Computed values

When Ge on As's site in zinc-blende AlAs (F-43m) (charge -1, no free-carrier scattering, 1e20 defects/cm³) is calculated with HSE06 (partly with r2SCAN force constants) + T-matrix and Boltzmann transport (remark: the same calculation in r2SCAN missed its lab check on dopants that give free carriers; the defect's scattering is probably a little low; the change in the bonds probably reaches beyond the atoms calculated), the phonon thermal conductivity at 300 K with mean free paths limited to 20 nm by boundary scattering is 8.78 W/(m·K), the phonon thermal conductivity at 300 K with mean free paths limited to 100 nm by boundary scattering is 23.6 W/(m·K) and the phonon thermal conductivity at 300 K with mean free paths limited to 1000 nm by boundary scattering is 55.5 W/(m·K). When an In atom (neighbours O at 2.08, 2.12, 2.13, 2.24 and 2.25 Å; nearest metal Ga at 3.19 Å; 2.34 Å from the defect) at an O vacancy (charge +2; the missing O was bonded to 2 In and 1 Ga; nearest metals In at 2.3 Å, In at 2.3 Å, Ga at 2.4 Å, Zn at 2.6 Å and Zn at 3.4 Å) in amorphous indium gallium zinc oxide with an atomic ratio of In:Ga:Zn = 4:2:3 is calculated with LAK ΔSCF on r2SCAN geometries (remark: not checked against measurements; a learned potential made the glass; without the cell's charged background, about 0.2 eV higher per unit of positive charge), the ΔBE(In 3d) relative to the In mean in the defect-free film is 0.65 eV.